At the PET-MAD-S 1.6 (machine-learned potential) level, Mo2Ta3NbAl2C6 (Pm) shows a transverse elastic wave velocity in the polycrystal of 2.341 km s⁻¹ and a Debye temperature from elastic wave velocities of 349.0 K.
At the MACE-MPA-0 (machine-learned potential) level, MgPb3TeS2Se (P1) shows a transverse elastic wave velocity in the polycrystal of 1.451 km s⁻¹ and a Debye temperature from elastic wave velocities of 156.7 K.
At the PET-MAD-S 1.6+D3(BJ) (machine-learned potential) level, Fr3Y2LuS6 (C2/m) shows a transverse elastic wave velocity in the polycrystal of 2.105 km s⁻¹ and a Debye temperature from elastic wave velocities of 226.0 K.
According to MACE-MPA-0 (machine-learned potential), Ag6SnSb (P-6m2) has a transverse elastic wave velocity in the polycrystal of 1.386 km s⁻¹ and a Debye temperature from elastic wave velocities of 172.1 K.
At the PET-OMat-S (machine-learned potential) level, Mo2W2Cr9 (R3m) shows a transverse elastic wave velocity in the polycrystal of 2.579 km s⁻¹ and a Debye temperature from elastic wave velocities of 367.5 K.
At the SevenNet-l3i5 (machine-learned potential) level, YLu3W4N12 (C2) shows a transverse elastic wave velocity in the polycrystal of 2.168 km s⁻¹ and a Debye temperature from elastic wave velocities of 290.7 K.
According to SevenNet-0 (machine-learned potential), YScAlInN4 (Cm) has a transverse elastic wave velocity in the polycrystal of 3.962 km s⁻¹ and a Debye temperature from elastic wave velocities of 574.7 K.
At the DFT (PBEsol) level, U2SbN2 (I4/mmm) shows a transverse elastic wave velocity in the polycrystal of 2.143 km s⁻¹ and a Debye temperature from elastic wave velocities of 273.6 K.
At the MACE-MPA-0 (machine-learned potential) level, Fe4As3PSe4 (P1) shows a transverse elastic wave velocity in the polycrystal of 3.728 km s⁻¹ and a Debye temperature from elastic wave velocities of 492.0 K.
At the DFT (PBEsol) level, Na6H2Cl3F (Cm) shows a transverse elastic wave velocity in the polycrystal of 2.626 km s⁻¹ and a Debye temperature from elastic wave velocities of 331.9 K.
At the MACE-MPA-0 (machine-learned potential) level, Hf3Cd2HgGa6 (C2/m) shows a transverse elastic wave velocity in the polycrystal of 2.027 km s⁻¹ and a Debye temperature from elastic wave velocities of 255.8 K.
At the PET-OMat-S (machine-learned potential) level, HfTiZr4Ga4 (P4/m) shows a transverse elastic wave velocity in the polycrystal of 3.049 km s⁻¹ and a Debye temperature from elastic wave velocities of 374.0 K.
According to DFT (PBEsol), AgCuAlGaSe4 (Pm) has a transverse elastic wave velocity in the polycrystal of 2.003 km s⁻¹ and a Debye temperature from elastic wave velocities of 236.7 K.
At the PET-OMat-S (machine-learned potential) level, Cu4In2Al2S6TeSe (P1) shows a transverse elastic wave velocity in the polycrystal of 2.452 km s⁻¹ and a Debye temperature from elastic wave velocities of 293.4 K.
At the PET-OMAD-S (machine-learned potential) level, LaLuW2O8 (C2) shows a transverse elastic wave velocity in the polycrystal of 2.110 km s⁻¹ and a Debye temperature from elastic wave velocities of 299.6 K.
According to DFT (PBEsol), Sc2Co3Ga (P6_3/mmc) (remark: doubtful: it relaxed to a cell whose proportions differ from the given one's by over 8%) has a transverse elastic wave velocity in the polycrystal of 3.000 km s⁻¹ and a Debye temperature from elastic wave velocities of 419.2 K.
At the r2SCAN meta-GGA level, W3TaMo2Al2 (Pmm2) shows a transverse elastic wave velocity in the polycrystal of 3.247 km s⁻¹ and a Debye temperature from elastic wave velocities of 430.4 K.
At the PET-OMat-S (machine-learned potential) level, Sc3VIr12 (Im-3m) shows a transverse elastic wave velocity in the polycrystal of 2.674 km s⁻¹ and a Debye temperature from elastic wave velocities of 359.0 K.
According to MACE-MPA-0 (machine-learned potential), Lu5ScZn5Si (Cmm2) has a transverse elastic wave velocity in the polycrystal of 1.934 km s⁻¹ and a Debye temperature from elastic wave velocities of 234.7 K.
According to PET-OMat-S (machine-learned potential), Nb2MoSiGe (Pmc2_1) has a transverse elastic wave velocity in the polycrystal of 3.493 km s⁻¹ and a Debye temperature from elastic wave velocities of 459.4 K.
At the PET-MAD-S 1.6 (machine-learned potential) level, Nb3VN5 (Cm) shows a transverse elastic wave velocity in the polycrystal of 4.410 km s⁻¹ and a Debye temperature from elastic wave velocities of 659.4 K.
At the MACE-MPA-0 (machine-learned potential) level, Cs2KRbMg2Cd2Sb4 (Fmm2) shows a transverse elastic wave velocity in the polycrystal of 1.589 km s⁻¹ and a Debye temperature from elastic wave velocities of 158.6 K.
At the PET-OMat-S (machine-learned potential) level, Sc3Ni3Li2ZnAl3 (Imm2) shows a transverse elastic wave velocity in the polycrystal of 3.154 km s⁻¹ and a Debye temperature from elastic wave velocities of 427.1 K.
According to MACE-MPA-0 (machine-learned potential), Sr2InGa3O8 (R-3m) has a transverse elastic wave velocity in the polycrystal of 2.503 km s⁻¹ and a Debye temperature from elastic wave velocities of 350.8 K.
According to DFT (PBEsol), Zr2Ti2CuAg (P4mm) has a transverse elastic wave velocity in the polycrystal of 2.495 km s⁻¹ and a Debye temperature from elastic wave velocities of 320.1 K.
At the r2SCAN meta-GGA level, Ga12Sn3Sb6Te2S (Fmm2) shows a transverse elastic wave velocity in the polycrystal of 2.344 km s⁻¹ and a Debye temperature from elastic wave velocities of 253.0 K.
At the MACE-MPA-0 (machine-learned potential) level, ZnCdSn2As4 (I-4) shows a transverse elastic wave velocity in the polycrystal of 1.884 km s⁻¹ and a Debye temperature from elastic wave velocities of 208.0 K.
At the MACE-MPA-0 (machine-learned potential) level, Pd2CoNi3Sn8 (P1) shows a transverse elastic wave velocity in the polycrystal of 2.194 km s⁻¹ and a Debye temperature from elastic wave velocities of 272.9 K.
At the Stillinger-Weber (force field) level, Zn2Cd2SSe2Te (Amm2) shows a transverse elastic wave velocity in the polycrystal of 2.426 km s⁻¹ and a Debye temperature from elastic wave velocities of 272.5 K.
According to PET-OMAD-S (machine-learned potential), LaY5Sb4As2 (P1) has a transverse elastic wave velocity in the polycrystal of 2.343 km s⁻¹ and a Debye temperature from elastic wave velocities of 256.4 K.
At the r2SCAN meta-GGA level, HfZrN (P2/m) shows a transverse elastic wave velocity in the polycrystal of 2.975 km s⁻¹ and a Debye temperature from elastic wave velocities of 392.3 K.
At the PET-MAD-S 1.6 (machine-learned potential) level, Y2Sc4AsS5 (P1) shows a transverse elastic wave velocity in the polycrystal of 3.501 km s⁻¹ and a Debye temperature from elastic wave velocities of 431.5 K.